r2SCAN+rVV10 predicts that ordered TlBr$_{0.5}$Cl$_{0.5}$ (Fm-3m, No. 225) has an energy of formation of -1.08 eV per atom.
DFT (r2SCAN) predicts that Sc2C (R-3m) has an electrons outside the atoms per formula unit of 0.49.
r2SCAN+rVV10 predicts that Ba$_2$ThMg$_2$Bi$_4$ (C2/m, No. 12) has an elastic constant (C11) of 73.2 GPa, an elastic constant (C12) of 19.5 GPa, an elastic constant (C13) of 21.7 GPa, an elastic constant (C22) of 79.7 GPa, an elastic constant (C23) of 28.4 GPa and an elastic constant (C33) of 64.7 GPa.
r2SCAN+U+rVV10 gives Mn$_2$GeCl$_6$ (C2/m, No. 12) a band centre from the valence band top (filled shells, Cl 3p) of -2.67 eV.